First-principles data

Crystal & Case & Functional & Remark & Result \\
\hline
β-Si3N4 (0001) slab with 6.0 surface NH2 and 6.0 surface NH per square nanometer & etch step (*N)2(*NH)Si(OH) + HCOOH(g) → (*N)2Si(OCHO)(OH)···*NH2 (HCOOH adding across the Si-N back bond (to *NH)), 1.50 nm² cell & ωB97M-V//r²SCAN+rVV10 & not checked against measurements & adsorption energy before reaction (negative if bound) -0.72 eV \\
hydroxylated α-cristobalite SiO2(101) surface with a single-silanol density of 4.9 OH/nm² & etch step (*NH)2(*O)SiF + HCl(g) → (*NH)(*O)SiClF···*NH2 (HCl adding across the Si-N back bond; NH in place of two of the site's O neighbours), 1.63 nm² cell & RPBE//r²SCAN+rVV10 & not checked against measurements & adsorption energy before reaction (negative if bound) -0.02 eV; E(product) − E(separated reactants) 0.51 eV \\
Si(001) surface with a 2×1 surface unit cell and Cl termination & reaction GeH4(g) + Cl* → H* + GeH3Cl(g) (exchange with a surface group; the two bonds swap partners) at a surface Si atom, 2.36 nm² cell & r²SCAN+rVV10 & not checked against measurements & adsorption energy before reaction (negative if bound) -0.11 eV; reaction energy with both reactants and products at infinite separation 0.25 eV; pre-desorption reaction energy, from separated reactants to adsorbed products 0.26 eV; energy required to desorb the gaseous product -0.01 eV \\
otherwise H-covered Ge(110) & reaction GeH3CH3(g) → GeH2CH3* + H* (dissociative adsorption) at two bonded surface atoms (bare Ge and bare Ge), 1.36 nm² cell & rev-vdW-DF2//r²SCAN+rVV10 & not checked against measurements & adsorption energy before reaction (negative if bound) -0.38 eV; energy of the product relative to the separated reactants -1.32 eV \\
clean Si(001)-2×1, with its top two layers of Ge & reaction SiH2Cl2(g) → SiH2Cl* + Cl* (dissociative adsorption; the two halves go to facing atoms of two dimer rows) at whichever two nearby dimer atoms give the lowest path (bare Ge and bare Ge), 2.36 nm² cell & HSE06-D3(BJ)//r²SCAN+rVV10 & not checked against measurements & adsorption energy before reaction (negative if bound) -0.62 eV; energy of the product relative to the separated reactants -1.25 eV \\
H-covered 4H-SiC(0001) & reaction CH4(g) + H* → CH3* + H2(g) (exchange with a surface group; the two bonds swap partners) at a surface Si atom, 0.98 nm² cell & ωB97M-V//r²SCAN+rVV10 with a CCSD(T) cluster correction & not checked against measurements & adsorption energy before reaction (negative if bound) -0.11 eV; reaction energy with both reactants and products at infinite separation 0.14 eV; pre-desorption reaction energy, from separated reactants to adsorbed products 0.10 eV; energy required to desorb the gaseous product 0.05 eV \\
clean Si(001)-2×1 & reaction SiH2Cl2(g) → SiHCl2* + H* (dissociative adsorption; SiHCl2 goes to the As atom and H to the Si atom) at the two atoms of one dimer (bare Si and bare As), 2.36 nm² cell & RPBE//r²SCAN+rVV10 & not checked against measurements & adsorption energy before reaction (negative if bound) 0.21 eV; energy of the product relative to the separated reactants -0.49 eV \\